Computed values

Task: estimate the PBEsol+U result for Cd4 Se1 Te3 (R3m).
Answer: cell volume per atom 33 Å3/atom